First-principles data

Q: What does rev-vdW-DF2 give for the reaction AlH3(N(CH3)3)* → AlH2(N(CH3)3)* + H* on Al/Ir-terminated IrAl(110) precovered with 2.9 CH2CHCH2 per nm² (1.02 nm² cell) (remark: this method missed its lab check on clean surfaces' barriers; a bond is so stretched that an adsorbate may be little more than its pieces; only an estimate, as no saddle converged)?
A: The activation barrier from the adsorbed reactant is 0.45 eV.

Task: estimate the HSE06 (relaxed in HSE06) result for interstitial F in amorphous In-Ga-Zn oxide (In:Ga:Zn = 1:2:1) (at a site where it rests at charge -1 as a fluoride ion, with F bonded to Zn at 1.97 Å, Ga at 1.99 Å, Zn at 2.10 Å, Fermi level at the conduction band minimum, against ½F2) (remark: a learned potential made the glass; not checked against measurements; one site in one model).
Answer: formation energy (charge -1) -3.22 eV

Task: estimate the r2SCAN meta-GGA result for a Li-for-Zn substitution in wurtzite zinc(II) oxide (P63mc, no. 186) (charge -1, C3v symmetry, local vibrational mode: the 2nd highest of 2, in a phonon gap) (remark: its lab check passed, but had no case like this).
Answer: harmonic wavenumber 345 cm-1, harmonic wavenumber (⁶Li in place of ⁷Li at the defect's Li) 348 cm-1 and harmonic wavenumber (¹⁸O in place of ¹⁶O at an O 1.98 Å from the defect's Li) 338 cm-1

Q: What does r²SCAN+rVV10 give for a single W adatom on Mo(110) with Au in a quarter of its top layer (remark: the adatom is metastable, as it's lower once it enters or rearranges the surface; the added element's arrangement is assumed)?
A: The distance to the nearest Mo atom (at its lowest site) is 2.37 Å, the height above the clean surface's outermost atom (at its lowest site) is 1.41 Å, the Bader charge (at its lowest site) is 0.01 e and the magnitude of its Hirshfeld spin moment (at its lowest site) is 0.00 μB.

Task: estimate the r2SCAN meta-GGA result for a Zn atom (bonded to 4 O; 2.68 Å from the defect) at an O vacancy with one H 2.1 Å away (charge -1; as H on metal; the missing O was bonded to 2 In and 2 Zn; the metals nearest to the vacant site are In at 1.4 Å, Zn at 2.2 Å, Zn at 2.6 Å, Zn at 2.7 Å and In at 2.7 Å) in a-InGaZnO (In:Ga:Zn = 5:1:6) (remark: not checked against measurements; a learned potential made the glass; the structure isn't a minimum in HSE06; it may ionize in a larger cell; metals trap two of the electrons, and in HSE06 such forms are almost never as stable as charge +1; without the cell's charged background, about 0.2 eV higher per unit of positive charge; with the core hole its sign may differ).
Answer: initial-state Zn 1s binding-energy shift (relative to its element's mean in the defect-free film) 0.01 eV and initial-state Zn 1s binding-energy shift (relative to the same atom without the defect) 0.16 eV

Task: estimate the rev-vdW-DF2 result for AbbA BaaB AbbA BaaB-stacked 4-layer GaS (sites lettered from the bottom, anions in capitals) (remark: not checked against measurements).
Answer: spacing between the facing atomic planes of layers 1 and 2 (from the bottom) 3.152 Å, spacing between the facing atomic planes of layers 2 and 3 (from the bottom) 3.147 Å and spacing between the facing atomic planes of layers 3 and 4 (from the bottom) 3.152 Å

Q: What does DFT (PBEsol) give for polar orthorhombic (Pca21) Hf0.25Zr0.75O2 with Y on 6.25% of the cation sites and compensating vacancies on 1.56% of the O sites (stress-free, one quasi-random Zr23Hf7Y2O63 cell, single domain, axis 1 the long one and 3 along the polarization as counted from fluorite) (remark: not checked against measurements)?
A: The elastic constant C11 is 353 GPa, the elastic constant C22 is 366 GPa, the elastic constant C33 is 361 GPa, the elastic constant C23 is 124 GPa, the elastic constant C13 is 114 GPa and the elastic constant C12 is 145 GPa.

Task: estimate the RPBE//r²SCAN+rVV10 result for the etch step (*Si)2(*SiH)SiH + H2O2(g) → (*Si)(*SiH)SiH(OH) + *Si(OH) (H2O2 breaking the Si-Si back bond; biaxially strained by -2%) on H-terminated Si(100)-(2×1) (one H per dimer atom) (1.14 nm² cell) (remark: not checked against measurements).
Answer: reaction energy (from the separated reactants to the product) -3.01 eV